{"formula": "MgPo", "sg": "P63mc", "xc": "HSEsol", "net moment [μB/atom]": 0.00}
{"formula": "Ca2FeN2", "sg": "C2/m", "xc": "DFT-PBE", "net moment [μB/atom]": 0.00}
{"formula": "Na2AgSb", "sg": "P63/mmc", "xc": "r2SCAN+rVV10", "net moment [μB/atom]": 0.00}
{"formula": "Ba4CdHgP4", "sg": "Cm", "xc": "r2SCAN+rVV10", "net moment [μB/atom]": 0.00}
{"formula": "Na5O5Ta", "sg": "C2/c", "xc": "r2SCAN+rVV10", "net moment [μB/atom]": 0.00}
{"formula": "Cs2PaUO6", "sg": "Fm-3m", "xc": "r2SCAN+U", "remark": "the magnetic order is undecided", "net moment [μB/atom]": 0.10}
{"formula": "gorceixite (Al3BaH7O14P2)", "sg": "Cm", "xc": "r2SCAN+rVV10", "net moment [μB/atom]": 0.00}
{"formula": "I3OW", "sg": "P42/mnm", "xc": "r2SCAN+U+rVV10", "net moment [μB/atom]": 0.00}
{"formula": "AgI2LaSe", "sg": "R-3m", "xc": "r2SCAN+rVV10", "net moment [μB/atom]": 0.00}
{"formula": "B3BeNb4", "sg": "Pmm2", "xc": "DFT-r2SCAN", "net moment [μB/atom]": 0.00}
{"formula": "MnFe2CoB4", "sg": "Pm", "xc": "DFT-r2SCAN", "net moment [μB/atom]": 0.00}
{"formula": "Cs2NbVBr6", "sg": "P-3m1", "xc": "r2SCAN+U", "net moment [μB/atom]": 0.60}